Simulation summary

Within PBEsol, BaAgAl4Si2 (R-3m) is found to have a net spin moment of 0.00 μ_B/atom.
SnNb3O6 (tin niobium oxide) (P63, #173) was studied in r2SCAN, where its net spin moment equals 0.00 μ_B/atom.
Within r2SCAN, SrTaF7 (strontium tantalum fluoride) (P21/m, #11) is found to have a net spin moment of 0.00 μ_B/atom.
Ba2AgAs (barium silver arsenide) (R-3m, #166) was studied in r2SCAN+rVV10, where its net spin moment equals 0.00 μ_B/atom.
Within r2SCAN+rVV10, the Li-Ru-Ga compound Li2Ru4Ga3 (I4/mmm, #139) is found to have a net spin moment of 0.00 μ_B/atom.
Na2ZnGeO4 (Pc) was studied in HSE06, where its net spin moment equals 0.00 μ_B/atom.
the Sm-Rh-In compound SmRhIn (P-62m, #189) was studied in r2SCAN (remark: 4f moments left out), where its net spin moment equals 0.00 μ_B/atom.
CuBe2AlTe4 (copper beryllium aluminum telluride) (I-42m, #121) was studied in r2SCAN+rVV10, where its net spin moment equals 0.00 μ_B/atom.
Within r2SCAN, TlScO3 (R3c) is found to have a net spin moment of 0.00 μ_B/atom.
Within r2SCAN, TlBiS2 (thallium bismuth sulfide) (P63/mmc, #194) is found to have a net spin moment of 0.00 μ_B/atom.
Within r2SCAN+U, Mg15Ni16PdO32 (magnesium nickel palladium oxide) (I4/mmm, #139) is found to have a net spin moment of 0.00 μ_B/atom.
Within r2SCAN+rVV10, HgBeO2 (mercury beryllium oxide) (P-1, #2) is found to have a net spin moment of 0.00 μ_B/atom.